At the r²SCAN on HSE06 geometries level, hafnium-site cobalt ($\mathrm{Co_{Hf}}$) in hafnon (HfSiO$_{4}$) (charge -1, spin 2, about C2v symmetry, nucleus: O with 1 Si at 1.62 Å, 1 Hf at 2.10 Å and 1 Co at 2.12 Å, 2.12 Å from the atom with the most spin, mean of 2 alike) shows a ¹⁷O nuclear quadrupole coupling e²Qq/h of 3.36 MHz and a Voronoi spin population of the atom of 0.132 electrons.
According to RPBE//rev-vdW-DF2, the reaction HfCl4(g) + SiCl4(g) + 4 H2(g) → HfSi(s) + 8 HCl(g) (remark: this method missed its lab check, putting depositions too far uphill) has a ΔE$_{rxn}$ (electronic) of 6.73 eV, a reaction free energy ΔG(T = 200 °C, p$_{i}$ = 1 bar for each gas) of 5.30 eV, a reaction free energy ΔG(T = 300 °C, p$_{i}$ = 1 bar for each gas) of 5.00 eV and a reaction free energy ΔG(T = 400 °C, p$_{i}$ = 1 bar for each gas) of 4.70 eV.
According to DFT-r2SCAN, diffusion of the pair of substitutional Ni and a vacancy on Al sites in bulk θ-CuAl2 (remark: not checked against measurements) has a diffusion barrier of 0.87 eV.
According to PBEsol ΔSCF on r²SCAN+rVV10 geometries, a Br atom (in Br3Ti; bonded to Ti; one of 2 alike) of the adsorbed product of the step O-H* + TiBr4 → O-TiBr3* + HBr on hydroxylated anatase TiO2(001), with 4.7 terminal OH per nm² (coverage 0.78 per nm²) (remark: not checked against measurements; the real surface's full reconstruction is left out; the product may have lower forms) has a Br 3d5/2 binding energy shift relative to Br bonded to Ti in gas-phase TiBr$_{4}$ of -2.05 eV.
According to ωB97M-V/SMD//B3LYP-D4 with 12 explicit outer waters, [VO(C$_{2}$O$_{4}$)(H$_{2}$O)$_{3}$] (solvent: water) (octahedral, doublet, ligand bound by 2 carboxyl O; ligand, in any protonation state: oxalate) has a total IAO charge on the outer water molecules of 0.24 e.
At the rev-vdW-DF2 level, MoBr$_{4}$* + SiI$_{3}$* -> MoBr$_{3}$* + SiBrI$_{3}$* on Si-terminated Mo$_{5}$Si$_{3}$ (110) (remark: this method puts whole depositions too far uphill) shows a ΔE$_{rxn}$ (species adsorbed separately) of -1.77 eV.
According to HSE06 on r²SCAN geometries, an In atom (bonded to 5 O; 2.90 Å from the defect) at interstitial H (charge -1; as a hydroxyl; nearest metals In at 2.6 Å, Zn at 2.6 Å, In at 2.6 Å, In at 2.9 Å and Zn at 2.9 Å) in amorphous In-Zn mixed oxide with a molar In-to-Zn ratio of 1:1 (remark: such values missed their lab check, which had only other elements; a learned potential made the glass; metals trap two of the electrons, and in HSE06 such forms are almost never as stable as charge +1; includes a lasting rearrangement of the glass) has a ¹¹⁵In quadrupolar coupling constant C_Q of 389 MHz.
According to DFT-r2SCAN, niobium-site lithium ($\mathrm{Li_{Nb}}$) in Nb$_{2}$N (space group P$\bar{3}$1m) (remark: not checked against measurements) has a dissolution energy of Li with elemental bulk Li and Nb as reference states of 1.18 eV.
At the transition-state theory on ωB97M-V//r²SCAN+rVV10 level, the reaction OH* + HCOOH → O2CH* + H2O (surface group's replacement) on hydroxylated rutile SnO2(110), with 4.7 terminal OH and 4.7 bridging OH per nm² (1.29 nm² cell) (remark: not checked against measurements; sensitive to the slab's thickness) shows a log₁₀ of the rate of crossing the barrier from the gas, per free site, in s⁻¹, at p = 1 Torr and T = 100 °C of -5.3, a log₁₀ of the rate of crossing the barrier from the gas, per free site, in s⁻¹, at p = 1 Torr and T = 200 °C of -4.1, a log₁₀ of the rate of crossing the barrier from the gas, per free site, in s⁻¹, at p = 1 Torr and T = 300 °C of -3.3, a log₁₀ of the rate of crossing the barrier from the gas, per free site, in s⁻¹, at p = 1 Torr and T = 400 °C of -2.7, a base-10 logarithm of the rate constant (s⁻¹) at 100 °C, with the adsorbed state as the initial state of -2.8 and a base-10 logarithm of the rate constant (s⁻¹) at 200 °C, with the adsorbed state as the initial state of 0.4.
At the HSE06 on r²SCAN geometries level, an O atom (bonded to 3 In and 1 Ga; 2.42 Å from the defect) at an O vacancy (charge 0; the missing O was bonded to 1 In and 2 Ga; nearest metals In at 1.5 Å, Ga at 1.8 Å, Ga at 2.5 Å, Ga at 3.0 Å and Ga at 3.6 Å) in amorphous In-Ga mixed oxide with a molar In-to-Ga ratio of 1:1 (remark: such values missed their lab check; a learned potential made the glass) shows a ¹⁷O quadrupole coupling constant (C_Q) of 1.88 MHz.
According to DFT-PBEsol, CoFe (space group Pm$\bar{3}$m) (stretched along [100], otherwise unconstrained) has a minimum eigenvalue of the acoustic tensor at 10% tensile strain of 27.6 GPa.
At the ωB97M-V//r²SCAN+rVV10 level, the ligand transfer F* + Hacac → acac* + HF, which hands acac to a top In atom (originally bonded to 3 O and 3 F) on fluorinated (111) facet of bixbyite In$_{2}$O$_{3}$ carrying 3.4 F per square nanometre (1.78 nm² supercell) (remark: not checked against measurements; the reagent may bind far more strongly at the surface's O) shows an E$_{ads}$ before reaction (negative = bound) of -0.99 eV.